{"formula": "CoF2O3V", "sg": "Cmcm, no. 63", "xc": "r2SCAN", "magnetic moment [μB/atom]": 0.57}